DFT results

Calculations on ZrTa2B4 in Immm with r2SCAN, harmonic yield a r2SCAN-calculated lowest optical vibrational frequency at Γ (minus sign for imaginary modes) of 147 cm⁻¹, a r2SCAN wavenumber of the highest optical mode at Γ excluding the non-analytical term of 682 cm⁻¹, a lowest phonon frequency at cell-doubling wave vectors from r2SCAN (negative values denote imaginary modes) of 93 cm⁻¹, a r2SCAN most negative phonon frequency (0 if no imaginary modes) of 0 cm⁻¹, an upper limit of the r2SCAN phonon spectrum of 713 cm⁻¹ and a mode-averaged phonon frequency ω$_{avg}$ from the r2SCAN meta-GGA of 422 cm⁻¹. Calculations on Ta$_2$Te$_2$S in P2$_1$/m, no. 11 with r2SCAN, harmonic yield a r2SCAN-calculated lowest optical vibrational frequency at Γ (minus sign for imaginary modes) of 68 cm⁻¹, a r2SCAN wavenumber of the highest optical mode at Γ excluding the non-analytical term of 371 cm⁻¹, a lowest phonon frequency at cell-doubling wave vectors from r2SCAN (negative values denote imaginary modes) of 27 cm⁻¹, a r2SCAN most negative phonon frequency (0 if no imaginary modes) of 0 cm⁻¹, an upper limit of the r2SCAN phonon spectrum of 371 cm⁻¹ and a mode-averaged phonon frequency ω$_{avg}$ from the r2SCAN meta-GGA of 161 cm⁻¹. Calculations on Ti$_5$Si$_2$N$_3$ in R-3m, no. 166 (element: Si) with r2SCAN, harmonic yield a r2SCAN-calculated lowest optical vibrational frequency at Γ (minus sign for imaginary modes) of 108 cm⁻¹, a r2SCAN wavenumber of the highest optical mode at Γ excluding the non-analytical term of 593 cm⁻¹, a lowest phonon frequency at cell-doubling wave vectors from r2SCAN (negative values denote imaginary modes) of 60 cm⁻¹, a r2SCAN most negative phonon frequency (0 if no imaginary modes) of 0 cm⁻¹, an upper limit of the r2SCAN phonon spectrum of 606 cm⁻¹ and a mode-averaged phonon frequency ω$_{avg}$ from the r2SCAN meta-GGA of 355 cm⁻¹. With r2SCAN, harmonic, we obtain for Sr$_6$ScAlB$_6$O$_{18}$ in R-3, no. 148 (element: Sr) a r2SCAN-calculated lowest optical vibrational frequency at Γ (minus sign for imaginary modes) of 105 cm⁻¹, a r2SCAN wavenumber of the highest optical mode at Γ excluding the non-analytical term of 1338 cm⁻¹, a lowest phonon frequency at cell-doubling wave vectors from r2SCAN (negative values denote imaginary modes) of 71 cm⁻¹, a r2SCAN most negative phonon frequency (0 if no imaginary modes) of 0 cm⁻¹, an upper limit of the r2SCAN phonon spectrum of 1377 cm⁻¹ and a mode-averaged phonon frequency ω$_{avg}$ from the r2SCAN meta-GGA of 489 cm⁻¹. Calculations on Ba3Lu2O6 in I4/mmm with r2SCAN, harmonic yield a r2SCAN-calculated lowest optical vibrational frequency at Γ (minus sign for imaginary modes) of 54 cm⁻¹, a r2SCAN wavenumber of the highest optical mode at Γ excluding the non-analytical term of 579 cm⁻¹, a lowest phonon frequency at cell-doubling wave vectors from r2SCAN (negative values denote imaginary modes) of -32 cm⁻¹, a r2SCAN most negative phonon frequency (0 if no imaginary modes) of -32 cm⁻¹ and an upper limit of the r2SCAN phonon spectrum of 670 cm⁻¹. Calculations on BaLi$_2$I$_4$ in Cccm, no. 66 with r2SCAN, harmonic yield a r2SCAN-calculated lowest optical vibrational frequency at Γ (minus sign for imaginary modes) of 25 cm⁻¹, a r2SCAN wavenumber of the highest optical mode at Γ excluding the non-analytical term of 330 cm⁻¹, a lowest phonon frequency at cell-doubling wave vectors from r2SCAN (negative values denote imaginary modes) of 16 cm⁻¹, a r2SCAN most negative phonon frequency (0 if no imaginary modes) of 0 cm⁻¹, an upper limit of the r2SCAN phonon spectrum of 339 cm⁻¹ and a mode-averaged phonon frequency ω$_{avg}$ from the r2SCAN meta-GGA of 119 cm⁻¹. With r2SCAN, harmonic, we obtain for half-Heusler SnPdTi a r2SCAN-calculated lowest optical vibrational frequency at Γ (minus sign for imaginary modes) of 191 cm⁻¹, a r2SCAN wavenumber of the highest optical mode at Γ excluding the non-analytical term of 218 cm⁻¹, a lowest phonon frequency at cell-doubling wave vectors from r2SCAN (negative values denote imaginary modes) of 86 cm⁻¹, a r2SCAN most negative phonon frequency (0 if no imaginary modes) of 0 cm⁻¹, an upper limit of the r2SCAN phonon spectrum of 250 cm⁻¹ and a mode-averaged phonon frequency ω$_{avg}$ from the r2SCAN meta-GGA of 170 cm⁻¹. Calculations on NaCl-type PaN with r2SCAN, harmonic yield a r2SCAN-calculated lowest optical vibrational frequency at Γ (minus sign for imaginary modes) of 396 cm⁻¹, a r2SCAN wavenumber of the highest optical mode at Γ excluding the non-analytical term of 396 cm⁻¹, a lowest phonon frequency at cell-doubling wave vectors from r2SCAN (negative values denote imaginary modes) of 114 cm⁻¹, a r2SCAN most negative phonon frequency (0 if no imaginary modes) of 0 cm⁻¹, an upper limit of the r2SCAN phonon spectrum of 449 cm⁻¹ and a mode-averaged phonon frequency ω$_{avg}$ from the r2SCAN meta-GGA of 261 cm⁻¹.